Simulation summary

Hf2ZrPbB5 (space group Cmcm) was studied in r²SCAN, where its mass density equals 10.13 g/cm^3, its signed distance to the hull of all other phases (positive above) equals 64 meV atom⁻¹, its atomization energy per atom equals 6.67 eV per atom and its DOS at E_F equals 0.23 per eV per atom.
K2Pd5AlAs2 (space group I4/mmm) was studied in r²SCAN, where its mass density equals 6.55 g/cm^3, its signed distance to the hull of all other phases (positive above) equals 3 meV atom⁻¹, its atomization energy per atom equals 3.75 eV per atom and its DOS at E_F equals 0.36 per eV per atom.
Rb4CdW2O6F6 (space group R-3m) was studied in r2SCAN+rVV10, where its mass density equals 5.34 g/cm^3, its signed distance to the hull of all other phases (positive above) equals 55 meV atom⁻¹ and its atomization energy per atom equals 4.94 eV per atom.
Within r²SCAN, Ca2MoRe2O12 (space group C2/c) is found to have a mass density of 5.07 g/cm^3, a signed distance to the hull of all other phases (positive above) of 25 meV atom⁻¹ and an atomization energy per atom of 5.82 eV per atom.
Ca4AgZn3 (space group Pmm2) was studied in r²SCAN, where its mass density equals 3.65 g/cm^3, its signed distance to the hull of all other phases (positive above) equals 7 meV atom⁻¹, its atomization energy per atom equals 2.22 eV per atom and its DOS at E_F equals 0.69 per eV per atom.
Tb2GaAlO6 (space group P21/c) was studied in HSE, where its mass density equals 7.98 g/cm^3 and its signed distance to the hull of all other phases (positive above) equals 23 meV atom⁻¹.
LiVW3S8 (space group P63/mmc) was studied in r²SCAN, where its mass density equals 6.11 g/cm^3, its signed distance to the hull of all other phases (positive above) equals 16 meV atom⁻¹ and its atomization energy per atom equals 5.17 eV per atom.
KSiAsTe (space group Pca21) was studied in r²SCAN, where its mass density equals 3.57 g/cm^3, its signed distance to the hull of all other phases (positive above) equals 88 meV atom⁻¹ and its atomization energy per atom equals 3.20 eV per atom.
Cs2PrTe2I (space group P-3m1) was studied in r²SCAN, where its mass density equals 4.70 g/cm^3 and its signed distance to the hull of all other phases (positive above) equals 30 meV atom⁻¹.
Within r²SCAN, K4Mn15S21 (space group C2/m) is found to have a mass density of 3.52 g/cm^3, a signed distance to the hull of all other phases (positive above) of 51 meV atom⁻¹, an atomization energy per atom of 3.90 eV per atom and a DOS at E_F of 0.24 per eV per atom.
MoO2 (space group I41/a) was studied in r²SCAN, where its mass density equals 6.46 g/cm^3, its signed distance to the hull of all other phases (positive above) equals -53 meV atom⁻¹, its atomization energy per atom equals 5.88 eV per atom and its DOS at E_F equals 0.19 per eV per atom. When MoO2 (P21/c) is measured, the cohesive energy is 6.03 eV per atom (atomization enthalpy at 298 K, from measured heats, thermochemical cycle). When MoO2 (monoclinic, P21/c) is measured, the density is 6.34 g/cm³.
MgGa2Te4 (space group Pc) was studied in r2SCAN+rVV10, where its mass density equals 5.01 g/cm^3, its signed distance to the hull of all other phases (positive above) equals 5 meV atom⁻¹ and its atomization energy per atom equals 3.12 eV per atom.